Computed values

formula; space group; case; theory; remark; result
Ga4SSe3; P3m1, no. 156; neutral missing selenium atom (site 1 of 3), 32-atom host supercell; vdW-DF-cx; -; calculated gap between filled and empty levels 0.328 eV
CN2Ta3; Amm2, no. 38; (010) surface plane, thickness t = 9.2 Å; GGA-PBE; -; work function 4.4 eV
CoPt; R-3m, no. 166; (11-20) surface plane, thickness t = 8.0 Å; GGA-PBEsol; -; net moment 1.1 μB per atom
LaNbO4; I41/a; (001) surface, 5.7 Å film; GGA-PBE; -; ionization potential 6.8 eV
S2Se2SnTa; Pm, no. 6; two-dimensional crystal, 1L; r²SCAN+D3(BJ); -; energy of formation -0.7 eV per atom
NaBiTe2; R3m; Mg substituting for Na, 25% Mg; GGA-PBEsol; -; "lattice constant a 5.115 Å; lattice constant c 19.53 Å; mean distance from the doped site to its 4 nearest neighbours 2.794 Å; change in volume per atom -7.485 %"
AlGaO3; R-3, no. 148; (11-20) surface plane, thickness t = 9.9 Å; GGA-PBE; -; "mean distance to the nearest neighbour 1.864 Å; distance between the film's outermost nuclei 9.434 Å; shortest distance between two atoms 1.767 Å"
AlGa2InP4; Pm, no. 6; -; MACE-MPA-0 (machine-learned potential); -; energy of mixing from GaAlP2 and GaInP2 in the Pm structure 12.86 meV/atom
CuAl2-type Ta2Ni; I4/mcm; (101) surface, 9.6 Å film; MACE-MPA-0 (machine-learned potential); -; surface energy 2.5 J/m²
CuRuTi2; P4/mmm, no. 123; (110) surface plane, thickness t = 8.6 Å; r²SCAN; -; "mean distance to the nearest neighbour 2.570 Å; distance between the film's outermost nuclei 6.687 Å; shortest distance between two atoms 2.520 Å"
Mn2CoNi; P4/mmm; (110) surface, 4.0 Å film; BLYP; doubtful: it includes the strain energy of another functional's geometry; surface energy 1.8 J/m²
Pd2Zn; Pnma, no. 62; neutral palladium-on-zinc antisite defect, supercell of 24 atoms, under palladium-rich conditions; GGA-PBEsol; doubtful: it includes the strain energy of another functional's geometry; defect formation energy 0.2 eV
In2Zn; I4/mcm, no. 140; (101) surface plane, thickness t = 6.6 Å; GGA-PBE; -; "mean distance to the nearest neighbour 2.873 Å; distance between the film's outermost nuclei 5.297 Å; shortest distance between two atoms 2.701 Å"
Mn3Ge; Pm-3m; (111) surface, 8.3 Å film; GGA-PBEsol; -; "mean distance to the nearest neighbour 2.480 Å; distance between the film's outermost nuclei 6.539 Å; shortest distance between two atoms 2.464 Å"
La2I3Br3; P3; neutral O interstitial, 24-atom cell; GGA-PBE; -; "calculated widest gap near the Fermi level 1.921 eV; calculated gap between filled and empty levels 1.921 eV"
Al3PAs2; P3m1; (11-20) surface, 10.0 Å film; PBE+D3(BJ); -; ionization potential 5.4 eV